DFT results

BaScPd2Sb2 [P-3m1] by MACE-MPA-0 (machine-learned potential) → B_0 58 GPa
Sc2PtAl4Si2 [I4/mmm] by SevenNet-0 (machine-learned potential) → B_0 106 GPa
CaLaGaSn [Amm2] by PET-OMat-S (machine-learned potential) → B_0 45 GPa
NbTiN [P4/nmm], lattice fixed to that of NbCrN by PBEsol → B_0 291 GPa
Sc4NiPt2Co [R-3m] by PET-OMat-S (machine-learned potential) → B_0 122 GPa
YNi4InAl2 [R-3m] by MACE-MPA-0 (machine-learned potential) → B_0 83 GPa
DyCu3B2 [P6/mmm] by PET-OMat-S (machine-learned potential) → B_0 142 GPa
Fr2NiH4 [I4/mmm], lattice fixed to that of Fr2PtH4 by PBEsol → B_0 10 GPa
Mg2SnSe4 [I-42m] by SG4 → B_0 24 GPa
TiTa2Mo [Immm] by r2SCAN → B_0 187 GPa
CrBiO3 [Pm-3m] by SevenNet-0 (machine-learned potential) (remark: not the ground state) → B_0 190 GPa
MoPt2Al4 [R-3m] by MACE-MPA-0 (machine-learned potential) → B_0 179 GPa